[one-shot HSE06 on r2SCAN+rVV10 orbitals and geometries] free-standing cubic (P4̄3m) ZrO₂(111) slab with 5 cation layers, in-plane lattice relaxed, with areas as cut, bare, held to its symmetry (remark: not checked against measurements): parent bulk phase energy with the monoclinic (P21/c) bulk set to zero = 126.6 meV per cation
[HSE06 on r2SCAN geometries] amorphous InGaZnO_x (In/Ga/Zn molar ratio 3/1/2), Zn atom (bonded to 5 O; to 4 O without the defect; 3.11 Å from the defect) at interstitial H (charge -1; as a hydroxyl; nearest metals Ga at 2.4 Å, In at 2.6 Å, Zn at 2.7 Å, In at 2.7 Å and In at 2.9 Å) (remark: such values missed their lab check; a learned potential made the glass; metals trap two of the electrons, and in HSE06 such forms are almost never as stable as charge +1; includes a lasting rearrangement of the glass): ⁶⁷Zn quadrupole coupling C_Q (eQV_zz/h) = 23.0 MHz